Computed values

Within DFT-r2SCAN, hafnium tantalum oxide (Hf3TaO) [No. 221] (+4.5% uniaxial deformation along [110], cell otherwise fixed) is found to have a density of states within about 0.2 eV of the Fermi energy of 0.460 states/eV per atom, a strain energy of 30.80 meV/atom and a longitudinal stress in uniaxial tension (+) or compression (−) of 12.00 GPa.